Calculated properties

- trigonal barium aluminum tin hydride BaAlSnH (P3m1, No. 156): TASK hole mass (harmonic mean over directions) 0.222 m_e
- rhombohedral Sc$_2$NAs (R$\bar{3}$m, No. 166): vdW-DF-cx (remark: doubtful: it includes the strain energy of another functional's geometry) formation energy -1.72 eV per atom
- NbIrSi (F-43m): PBEsol (remark: doubtful) mean electronic relative permittivity 21.10, long-wavelength refractive index (mean over directions) 4.593
- orthorhombic barium silver zinc germanide BaAg$_2$ZnGe (Imm2, No. 44): PET-OMat-S (machine-learned potential) (remark: doubtful: it relaxed to a cell whose proportions differ from the given one's by over 8%) shear modulus (Hill average) 14.64 GPa, Young's modulus (Hill average) 40.00 GPa, highest zone-centre vibration of the computed cell 161.0 cm⁻¹, Poisson's ratio (Hill average) 0.366, longitudinal speed of sound in a polycrystal 3.195 km/s, transverse speed of sound in a polycrystal 1.469 km/s
- rhombohedral BaSrGaNbO$_6$ (R$\bar{3}$m, No. 166), (2,2) superlattice: N12 (remark: doubtful) hole mass (harmonic mean over directions) 1.317 m_e
- orthorhombic intermetallic MnFe$_6$Pt (Pmm2, No. 25): PBEsol formation energy 0.03 eV per atom
- tetragonal intermetallic Fe$_3$Pd$_4$Ni (I4/mmm, No. 139): PBEsol+DMFT largest lasting moment of a d shell in the paramagnet 2.819 μB, largest instantaneous moment of a d shell 2.952 μB
- tetragonal intermetallic Co$_4$Ag$_2$AlSn (P4/mmm, No. 123), (1,1) superlattice: PBEsol magnetic moment 0.48 μB per atom
- tetragonal strontium nickel gallium silicide SrNi$_2$GaSi (P4/nmm, No. 129): SevenNet-0 (machine-learned potential) volume 17.2 Å³ per atom
- orthorhombic ordered Rb$_{0.5}$K$_{0.5}$O (Aem2, No. 39), (1,1) superlattice: HSE06 computed band gap 3.84 eV
- PtAg3 (Pm-3m): r²SCAN formation energy -0.02 eV per atom
- trigonal intermetallic ZrScAl (P3m1, No. 156), (4,4) superlattice: r²SCAN volume 20.9 Å³ per atom
- β-molybdenum digermanide (I4/mmm, No. 139): PET-MAD-S 1.6 (machine-learned potential) formation energy -0.09 eV per atom
- HfZrSe2Te2 (P3m1), 1 + 1 superlattice: rev-vdW-DF2 volume 27.6 Å³ per atom
- orthorhombic copper nickel aluminum boride CuNiAlB$_2$ (Cmmm, No. 65), (1,1) superlattice: PBEsol+DMFT largest lasting moment of a d shell in the paramagnet 0.001 μB, largest instantaneous moment of a d shell 1.006 μB, mass enhancement of the quasiparticles 1.077
- rhombohedral scandium tantalum nitride ScTaN$_2$ (R3m, No. 160): RPA@r2SCAN formation energy -1.67 eV per atom